film of Zr3Ni on HfO2 | r2SCAN with HSE06 band edges (remark: a learned potential made the glass; doubtful) | p-SBH: 4.373 eV
amorphous Ge0.9Sc0.1O1.42N0.35 on 4H-SiC | r2SCAN with hybrid band edges (remark: a learned potential made the glass) | valence-band offset ΔE_v (barrier for holes): 2.198 eV